Computed values

wz-Al0.67Sc0.33N with a cation-site Y concentration of 16.7%, (0001) film at +2% biaxial strain, one quasi-random Al24Sc16Y8N48 cell | DFT-LDA (remark: not checked against measurements) | unit-cell edge length a: 3.460 Å | c lattice parameter: 4.704 Å